When Mg2Be3S2Se3 (space group R3m) is calculated with PET-OMAD-S (machine-learned potential), the lowest optical phonon at the zone centre (negative if imaginary) is 39.54 cm⁻¹.

When Mg2Cu3Ge (space group R-3m) is calculated with GGA-PBEsol, the lowest optical phonon at the zone centre (negative if imaginary) is 97.52 cm⁻¹, the resistivity from phonons at 300 K (in the basal plane) is 8.557 μΩ cm, the resistivity from phonons at 300 K (along c) is 7.430 μΩ cm, the electron-phonon coupling constant λ is 0.267 and the electrons' mean free path at 300 K is 16.09 nm.

We ran GGA-PBEsol on MgZnO2 (space group Cmmm) (+0.75% biaxial strain in the (001) plane) and found that its lowest optical phonon at the zone centre (negative if imaginary) is 67.52 cm⁻¹, its mean lattice thermal conductivity at 300 K is 26.86 W/(m K) and its mean lattice thermal conductivity at 300 K with a single isotope of each element is 28.47 W/(m K).

We ran GAM on Zr2In intermetallic (space group P63/mmc) and found that its lowest optical phonon at the zone centre (negative if imaginary) is 59.48 cm⁻¹.

When CaIrNiSi2 (calcium iridium nickel silicide) (space group I-4m2) is calculated with GGA-PBEsol, the lowest optical phonon at the zone centre (negative if imaginary) is 159.0 cm⁻¹.

We ran GGA-PBEsol on Mo2Sn3Si (molybdenum tin silicide) (space group Fmm2) and found that its lowest optical phonon at the zone centre (negative if imaginary) is 110.1 cm⁻¹.

We ran SevenNet-l3i5 (machine-learned potential) on YZnSi (yttrium zinc silicide) (space group I41md) and found that its lowest optical phonon at the zone centre (negative if imaginary) is 72.23 cm⁻¹.

When ZnTiGa2 intermetallic (space group P4/mmm) is calculated with r²SCAN, the lowest optical phonon at the zone centre (negative if imaginary) is 152.4 cm⁻¹.

We ran GGA-PBEsol on TaTiWSi6 (space group Fmm2) and found that its lowest optical phonon at the zone centre (negative if imaginary) is 111.6 cm⁻¹, its electron-phonon coupling constant λ is 0.299 and its electrons' mean free path at 300 K is 9.595 nm.

When Zn4CdS3Se2 (space group I4mm) is calculated with GGA-PBEsol, the lowest optical phonon at the zone centre (negative if imaginary) is 31.32 cm⁻¹.

We ran r²SCAN on TlCdBiCl6 (thallium cadmium bismuth chloride) (space group P312) and found that its lowest optical phonon at the zone centre (negative if imaginary) is 25.29 cm⁻¹, its mean electronic relative permittivity is 3.401, its long-wavelength refractive index (mean over directions) is 1.844 and its birefringence (extraordinary less ordinary index) is -0.079.

When La4O4TeS (space group Cmmm) is calculated with GGA-PBEsol, the lowest optical phonon at the zone centre (negative if imaginary) is 48.10 cm⁻¹, the mean electronic relative permittivity is 6.400 and the long-wavelength refractive index (mean over directions) is 2.530.

We ran N12 on half-Heusler ZrRuTe and found that its lowest optical phonon at the zone centre (negative if imaginary) is 188.6 cm⁻¹ and its birefringence (extraordinary less ordinary index) is 0.000.

We ran GGA-PBEsol on TlKCl2 (thallium potassium chloride) (space group R-3m) and found that its lowest optical phonon at the zone centre (negative if imaginary) is 51.72 cm⁻¹.

We ran PET-OMat-S+D3(BJ) (machine-learned potential) on InSbS3 (space group Cmc21) and found that its lowest optical phonon at the zone centre (negative if imaginary) is 36.86 cm⁻¹.

When Si2CGe (space group P63mc) is calculated with GGA-PBEsol, the lowest optical phonon at the zone centre (negative if imaginary) is 64.96 cm⁻¹.

We ran r²SCAN on ScPtPd2 (space group P4/mmm) (at 15 GPa) and found that its lowest optical phonon at the zone centre (negative if imaginary) is 145.0 cm⁻¹.

We ran r²SCAN on MnFeAl2 intermetallic (space group P4/mmm) (remark: doubtful: it relaxed to a cell whose proportions differ from the given one's by over 8%) and found that its lowest optical phonon at the zone centre (negative if imaginary) is 179.9 cm⁻¹.

When AgGaTe2 (silver gallium telluride) (space group I-42d) is calculated with r²SCAN, the lowest optical phonon at the zone centre (negative if imaginary) is 30.31 cm⁻¹.

We ran PET-OMat-S (machine-learned potential) on In3Al2PSb4 (space group R3m) (+2% biaxial strain in the (0001) plane) and found that its lowest optical phonon at the zone centre (negative if imaginary) is 25.06 cm⁻¹.

When AuSbS (space group Pmn21) is calculated with r²SCAN (remark: doubtful: it relaxed to a cell whose proportions differ from the given one's by over 8%), the lowest optical phonon at the zone centre (negative if imaginary) is 12.37 cm⁻¹.

When B6Sb5P (space group P31m) (+4.5% [11-20]/[0001] shear strain) is calculated with r²SCAN, the lowest optical phonon at the zone centre (negative if imaginary) is 103.3 cm⁻¹.

We ran GGA-PBEsol on Ca4N2HBr (space group R-3m) and found that its lowest optical phonon at the zone centre (negative if imaginary) is 66.52 cm⁻¹, its mean electronic relative permittivity is 5.273, its long-wavelength refractive index (mean over directions) is 2.296 and its birefringence (extraordinary less ordinary index) is -0.026.

When MgHg2ZnSe4 (magnesium mercury zinc selenide) (space group R3m) (with the lattice vectors of MgHg2ZnS4) is calculated with GGA-PBEsol, the lowest optical phonon at the zone centre (negative if imaginary) is -28.23 cm⁻¹.